First-principles data

Task: estimate the HISS result for nitrogen incorporated in place of oxygen in an amorphous oxide of In, Ga and Zn in the atomic ratio 3:2:1 (remark: a learned potential made the glass; not checked against measurements, and a related check on crystals missed; a single hole may be bound too weakly).
Answer: standard deviation of the (+1/0) charge transition level over sites 0.39 eV, standard deviation of the (0/-1) charge transition level over sites 0.34 eV, standard deviation over sites of the (+1/0) transition level above the valence band maximum 0.37 eV and standard deviation over sites of the (0/-1) transition level above the valence band maximum 0.37 eV

Task: estimate the r²SCAN result for a substitutional fluorine impurity (F_O) in low-density (5.53 g cm⁻³) amorphous InGaZnO4 (remark: a learned potential made the glass; not checked against measurements; some of its traps are shallow in r2SCAN, and may ionise in a larger cell).
Answer: standard deviation of the (+1/-1) charge transition level over sites 0.24 eV

Q: What does r²SCAN give for N on O's site in amorphous In-Zn oxide (In:Zn = 1:3) (remark: a learned potential made the glass; not checked against measurements, and a related check on crystals missed; a single hole may be bound too weakly)?
A: The standard deviation of the (+1/0) charge transition level over sites is 0.45 eV, the standard deviation of the (0/-1) charge transition level over sites is 0.25 eV, the standard deviation over sites of the (+1/0) transition level above the valence band maximum is 0.46 eV and the standard deviation over sites of the (0/-1) transition level above the valence band maximum is 0.26 eV.

Q: What does HISS give for interstitial H in amorphous In-Ga-Zn oxide (In:Ga:Zn = 1:4:1) (remark: a learned potential made the glass; not checked against measurements)?
A: The site-to-site spread (1σ) in the (+1/-1) defect level with only the hydride included in charge state -1 is 0.30 eV.